DFT results

Task: estimate the r2SCAN result for tetragonal TiW3Co8 (P-4m2) (lattice fixed to that of TiNb3Co8) (remark: doubtful).
Answer: magnetization M 1.15 μB per atom